[r²SCAN] 15R-silicon carbide [R3m, no. 160] (remark: doubtful: it includes the strain energy of another functional's geometry): ΔHf = -0.36 eV per atom; vs measured: formation enthalpy -65.6 kJ/mol, or -0.34 eV/atom (15R, 298 K)
[revPBE] Sn₂InAuLi₄ [R-3m, no. 166] (remark: doubtful: it includes the strain energy of another functional's geometry): ΔHf = -0.36 eV per atom
[GGA-PBE] Ga₁₂CoLu₄ [Im-3m, no. 229]: ΔHf = -0.50 eV per atom
[PET-OMat-S+D3(BJ) (machine-learned potential)] ordered GaSe₀.₆₂₅S₀.₃₇₅ [Pm, no. 6]: ΔHf = -0.61 eV per atom
[GGA-PBE] NbCs₃O₈ [I-42m, no. 121]: ΔHf = -1.44 eV per atom
[LDA] InBi₂SbSe₆ [R3m, no. 160]: ΔHf = -0.41 eV per atom
[r²SCAN+rVV10] Sn₂Ge₅Pb [R3m, no. 160] (remark: doubtful: it includes the strain energy of another functional's geometry): ΔHf = 0.15 eV per atom
[GGA-PBEsol] TiSi₃O₈ [R-3m, no. 166], R-3m order with 50% unlike pairs: ΔHf = -2.90 eV per atom